Calculated properties

organosilica glass (SiCOH) with Si:CH3 = 3:1 (model composition Si30C10O55H30), reaction Si-O + HCl → Si-Cl + H-O of one molecule with one Si-O bond, at one 1.62 Å bond picked as typical, with the attacked Si bonded to 4 O, and the leaving O to 2 Si at an angle of 132° to the bond by rev-vdW-DF2 on r²SCAN+rVV10 geometries (remark: not checked against measurements; the glass is a bond-switching model) → E(pre-reaction complex) − E(empty glass) − E(free molecule) -0.31 eV
amorphous SiOₓ with x = 1.5 (modelled as Si44O66), reaction Si-Si + HF → Si-F + H-Si of one molecule with one Si-Si bond, at one 2.42 Å bond picked for a low transition state, with the attacked Si bonded to 2 O and 2 Si, and the leaving Si to 2 O and 2 Si at angles of 101°, 105° and 125° to the bond by PBE0-D3(BJ) on r²SCAN+rVV10 geometries (remark: not checked against measurements; the glass is a bond-switching model) → E(pre-reaction complex) − E(empty glass) − E(free molecule) -0.34 eV
carbon-doped oxide (SiCOH) with two CH3 for every three Si (amorphous Si27C18O45H54 model), reaction Si-O + H2 → Si-H + H-O of one molecule with one Si-O bond, at one 1.61 Å bond picked as typical, with the attacked Si bonded to 4 O, and the leaving O to 2 Si at an angle of 145° to the bond by rev-vdW-DF2 on r²SCAN+rVV10 geometries (remark: not checked against measurements; the glass is a bond-switching model) → E(pre-reaction complex) − E(empty glass) − E(free molecule) -0.11 eV
H-containing amorphous SiOCN (11 at.% H, simulated as Si40O40N18C10H14), reaction Si-N + H2O → Si-OH + H-N of one molecule with one Si-N bond, at one 1.73 Å bond picked for a low transition state, with the attacked Si bonded to 2 O, 1 N and 1 C, and the leaving N to 3 Si at angles of 107° and 135° to the bond by rev-vdW-DF2 on r²SCAN+rVV10 geometries (remark: not checked against measurements; the glass is a bond-switching model) → E(pre-reaction complex) − E(empty glass) − E(free molecule) -0.44 eV
phosphosilicate glass with one P to eight Si (modelled as Si32P4O74), reaction Si-O + H2 → Si-H + H-O of one molecule with one Si-O bond, at one 1.62 Å bond picked as typical, with the attacked Si bonded to 4 O, and the leaving O to 2 Si at an angle of 137° to the bond by rev-vdW-DF2 on r²SCAN+rVV10 geometries (remark: not checked against measurements; the glass is a bond-switching model) → E(pre-reaction complex) − E(empty glass) − E(free molecule) 0.07 eV
amorphous Al3O3N network, reaction Al-O + H2O → Al-OH + H-O of one molecule with one Al-O bond, at one 1.79 Å bond picked as typical, with the attacked Al bonded to 2 O and 2 N, and the leaving O to 3 Al at angles of 89° and 131° to the bond by r²SCAN on r²SCAN+rVV10 geometries (remark: not checked against measurements; a learned potential made the glass; other bonds change too; the search is unsure in glasses with a metal) → E(pre-reaction complex) − E(empty glass) − E(free molecule) 1.35 eV
hydrogenated amorphous silicon carbide (SiC:H) with 42% H (modelled as Si40C44H60), reaction Si-CH3 + H2O → Si-OH + CH4 of one molecule with one Si-CH3 bond, at one 1.88 Å bond picked as typical, with the attacked Si bonded to 4 C, and the leaving C to 3 H and 1 Si at angles of 106°, 108° and 120° to the bond by rev-vdW-DF2 on r²SCAN+rVV10 geometries (remark: not checked against measurements; the glass is a bond-switching model) → E(pre-reaction complex) − E(empty glass) − E(free molecule) -0.16 eV
sp²-bonded amorphous BN, reaction B-N + NH3 → B-NH2 + H-N of one molecule with one B-N bond, at one 1.46 Å bond picked as typical, with the attacked B bonded to 3 N, and the leaving N to 3 B at angles of 106° and 128° to the bond by r²SCAN on r²SCAN+rVV10 geometries (remark: not checked against measurements; the glass is a bond-switching model; other bonds change too; the molecule is no longer intact at the start) → E(pre-reaction complex) − E(empty glass) − E(free molecule) 0.52 eV